Crystal; Space group; System; Functional; Remark; Result
AlAu2Cu9; No. 164; -; WC; -; near-Fermi-level density of states (DOS, window half-width ≈ 0.4 eV) 0.302 states/eV per atom
Ba2As; No. 139; -; r2SCAN+SOC; -; near-Fermi-level density of states (DOS, window half-width ≈ 0.4 eV) 0.555 states/eV per atom
TaPt2S3Te2Se; Cm; -; HISS; -; near-Fermi-level density of states (DOS, window half-width ≈ 0.4 eV) 0.299 states/eV per atom
HfRh3; R-3m; -; LDA; -; near-Fermi-level density of states (DOS, window half-width ≈ 0.4 eV) 0.946 states/eV per atom
MnRuNiGa; No. 119; -; HSE; -; "near-Fermi-level density of states (DOS, window half-width ≈ 0.4 eV) 0.296 states/eV per atom; spin polarisation near the Fermi level 25.71 %; maximum atom-resolved spin moment 3.975 Bohr magnetons"
CoCd2O3; No. 9; -; LDA; not the ground state; "near-Fermi-level density of states (DOS, window half-width ≈ 0.4 eV) 0.505 states/eV per atom; spin polarisation near the Fermi level -89.22 %; maximum atom-resolved spin moment 2.637 Bohr magnetons"
MgTi2O4; No. 227; uniaxial [001] strain of +1%; r²SCAN; -; "near-Fermi-level density of states (DOS, window half-width ≈ 0.4 eV) 0.593 states/eV per atom; E_strain 0.474 meV per atom; applied uniaxial stress (σ > 0 for tension) 1.413 GPa"
ordered FeSi0.75Ge0.25; No. 229; -; sX-LDA; doubtful; near-Fermi-level density of states (DOS, window half-width ≈ 0.4 eV) 0.102 states/eV per atom
CrIr2Zn; No. 65; -; optB86b-vdW; -; near-Fermi-level density of states (DOS, window half-width ≈ 0.4 eV) 0.742 states/eV per atom
Nb4MoSi; No. 65; -; vdW-DF3-opt1; -; "near-Fermi-level density of states (DOS, window half-width ≈ 0.4 eV) 0.816 states/eV per atom; ΔH_mix relative to Nb5Si (Cmmm) and Mo5Si (Cmmm) -6.479 meV per atom"
Cu6TeSe6; No. 166; -; GGA-PBEsol; -; near-Fermi-level density of states (DOS, window half-width ≈ 0.4 eV) 0.407 states/eV per atom
Ba2Sb; I4/mmm; -; r2SCAN+SOC; doubtful; near-Fermi-level density of states (DOS, window half-width ≈ 0.4 eV) 0.549 states/eV per atom
GeCSi6; No. 6; -; GGA-PBEsol; -; "near-Fermi-level density of states (DOS, window half-width ≈ 0.4 eV) 0.119 states/eV per atom; maximum phonon frequency at Γ (simulation cell) 689.2 cm^-1; ΔH_mix relative to GeSi3 (P2/m) and CSi3 (P2/m) 19.74 meV per atom"
CoPtCu10; C2/m; at 6 GPa; PBEsol+SOC; -; "near-Fermi-level density of states (DOS, window half-width ≈ 0.4 eV) 0.563 states/eV per atom; maximum atom-resolved spin moment 1.303 Bohr magnetons; maximum absolute m_orb over all atomic sites 0.124 Bohr magnetons"
TaOsFeZn; Imm2; -; HSE; -; "near-Fermi-level density of states (DOS, window half-width ≈ 0.4 eV) 0.308 states/eV per atom; spin polarisation near the Fermi level 57.42 %; maximum atom-resolved spin moment 3.251 Bohr magnetons"
YTeO; No. 64; -; SG4; -; near-Fermi-level density of states (DOS, window half-width ≈ 0.4 eV) 0.209 states/eV per atom
LaNiO3; No. 74; -; GGA-PBEsol; -; near-Fermi-level density of states (DOS, window half-width ≈ 0.4 eV) 0.406 states/eV per atom
La3Y3InGa2Ge3; No. 5; (001) plane strained biaxially by +3%; LDA; -; "near-Fermi-level density of states (DOS, window half-width ≈ 0.4 eV) 0.760 states/eV per atom; E_strain 20.39 meV per atom; average in-plane normal stress (+ tensile, − compressive) 4.106 GPa"
Co4NiPtGa6; No. 139; -; GGA-PBEsol; -; "near-Fermi-level density of states (DOS, window half-width ≈ 0.4 eV) 0.442 states/eV per atom; GH 74.71 GPa; Hill-averaged Young's modulus 198.8 GPa; maximum phonon frequency at Γ (simulation cell) 284.0 cm^-1; Poisson's ratio (Hill) 0.330; longitudinal sound speed in the polycrystalline material 5.327 km/s"
Sc3Co2Ni; P4/mmm; -; r²SCAN; -; "near-Fermi-level density of states (DOS, window half-width ≈ 0.4 eV) 0.410 states/eV per atom; spin polarisation near the Fermi level 26.02 %; maximum phonon frequency at Γ (simulation cell) 287.2 cm^-1; maximum atom-resolved spin moment 1.170 Bohr magnetons"
La2PdSn; P4/mmm; -; GAM; -; near-Fermi-level density of states (DOS, window half-width ≈ 0.4 eV) 1.290 states/eV per atom
Sc2TiZnN; No. 123; -; LDA; -; near-Fermi-level density of states (DOS, window half-width ≈ 0.4 eV) 0.580 states/eV per atom
Ga3AlN2SbP; No. 8; -; revTPSS; -; near-Fermi-level density of states (DOS, window half-width ≈ 0.4 eV) 0.214 states/eV per atom
Ag3Y6Al2In; No. 71; -; rev-vdW-DF2; -; near-Fermi-level density of states (DOS, window half-width ≈ 0.4 eV) 0.792 states/eV per atom